r²SCAN predicts that 2H-CuYO<sub>2</sub> (+0.8% biaxial strain in the (10-10) plane) has a lowest optical phonon at the zone centre (negative if imaginary) of 40.29 cm⁻¹, a mean lattice thermal conductivity at 300 K of 22.66 W/(m K), a lattice thermal conductivity across the c axis at 300 K of 19.08 W/(m K), a lattice thermal conductivity along the c axis at 300 K of 29.84 W/(m K) and a mean lattice thermal conductivity at 300 K with a single isotope of each element of 23.06 W/(m K).